Calculated properties

With r²SCAN, we obtain for the (211) surface of Mo3Zn2N (P4132) a surface energy γ of 2.27 J m⁻².

Calculations on the (103) face of Co2CaGe2 (I4/mmm, No. 139) with r²SCAN yield a work function Φ of 3.87 eV.